Computed values

Crystal & System & Functional & Remark & Result \\
\hline
freestanding Hf$_{0.5}$Zr$_{0.5}$O$_2$ membrane with (010) faces and 6 cation layers, derived from the antipolar orthorhombic Pbca polymorph & indexed on a 10.0 × 5.2 × 5.1 Å cell, Hf and Zr in alternate planes, in-plane lattice relaxed, with areas as cut, bare & r²SCAN+rVV10 & not checked against measurements; the k-mesh can miss a band edge & higher of the two faces' vacuum levels minus the valence band edge energy 8.29 eV; E$_{vac}$ − E$_{VBM}$ at the surface with the lower E$_{vac}$ 7.46 eV; electron affinity χ on the side with the higher vacuum level 4.75 eV; electron affinity (E$_{vac}$ − E$_C$), lower-E$_{vac}$ surface 3.91 eV; calculated band gap (counting any surface states) 3.55 eV \\
slab model of the tetragonal ZrO$_2$ (101) surface (P42/nmc, free-standing, 5 cation layers) & orientation given for a 3.6 × 3.6 × 5.2 Å bulk cell, each surface carrying 2 adsorbed H$_2$O per 45 Å² & one-shot HSE06 on r²SCAN+rVV10 orbitals and geometries & not checked against measurements; sensitive to the arrangement of H; the k-mesh can miss a band edge & ionisation potential averaged over the two faces 7.69 eV; mean electron affinity of the two faces 1.74 eV; calculated band gap (counting any surface states) 5.95 eV \\
slab model of the tetragonal HfO$_2$ (112) surface (P42/nmc, free-standing, 8 cation layers) & orientation given for a 3.6 × 3.6 × 5.2 Å bulk cell, each surface carrying 1 adsorbed H$_2$O per 36 Å² & one-shot HSE06 on r²SCAN+rVV10 orbitals and geometries & not checked against measurements; it may have no barrier to the lower form; sensitive to the arrangement of H; only metastable; the k-mesh can miss a band edge & higher of the two faces' vacuum levels minus the valence band edge energy 8.35 eV; E$_{vac}$ − E$_{VBM}$ at the surface with the lower E$_{vac}$ 8.16 eV; electron affinity χ on the side with the higher vacuum level 2.26 eV; electron affinity (E$_{vac}$ − E$_C$), lower-E$_{vac}$ surface 2.08 eV; calculated band gap (counting any surface states) 6.09 eV \\
a free-standing (101) film of 6 cation layers cut from tetragonal (P42/nmc) HfO2 & indexed on a 3.6 × 3.6 × 5.2 Å cell, bare, doped with 2 La for Hf and 1 O vacancy per 45 Å² cell, dopants in the middle layers & one-shot HSE06 on r²SCAN+rVV10 orbitals and geometries & not checked against measurements; includes the doped film's leaving its phase; the k-mesh can miss a band edge & higher of the two faces' vacuum levels minus the valence band edge energy 7.65 eV; E$_{vac}$ − E$_{VBM}$ at the surface with the lower E$_{vac}$ 7.17 eV; electron affinity χ on the side with the higher vacuum level 2.19 eV; electron affinity (E$_{vac}$ − E$_C$), lower-E$_{vac}$ surface 1.71 eV; calculated band gap (counting any surface states) 5.46 eV \\
free-standing (101)-oriented anatase TiO$_2$ film (I41/amd, 4 cation layers thick) & 2×1 cell, with 1 × (O replaced by 2 F) on each face per 39 Å² cell & r²SCAN+rVV10 & not checked against measurements; the k-mesh can miss a band edge & ionisation potential averaged over the two faces 8.83 eV; mean electron affinity of the two faces 6.03 eV; calculated band gap (counting any surface states) 2.79 eV \\
a free-standing (210) film of 16 cation layers cut from rock salt (Fm-3m) MgO & bare & one-shot HSE06 on r²SCAN+rVV10 orbitals and geometries & not checked against measurements; the k-mesh can miss a band edge & ionisation potential averaged over the two faces 6.40 eV; mean electron affinity of the two faces 1.64 eV; calculated band gap (counting any surface states) 4.77 eV \\
substrate-free film of 6 cation layers cut parallel to (10$\bar{1}$0) from a wurtzite-type ZnO crystal (P63mc) & 2 by 1 cell, each surface having taken up 5 H$_2$O for every 34 Å² & one-shot HSE06 on r²SCAN+rVV10 orbitals and geometries & this method missed its lab check; some molecules are loosely bound and turn easily; sensitive to the arrangement of H; the k-mesh can miss a band edge & bulk-referenced ionization potential (average of the two surfaces) 7.38 eV \\
free-standing (0001) film of 5 cation layers cut from layered hexagonal (P63/mmc) GaN & Miller indices referred to a 3.3 × 3.3 × 4.7 Å cell, clean surface & one-shot HSE06 on r²SCAN+rVV10 orbitals and geometries & this method missed its lab check; the k-mesh can miss a band edge & bulk-referenced ionization potential (average of the two surfaces) 5.46 eV \\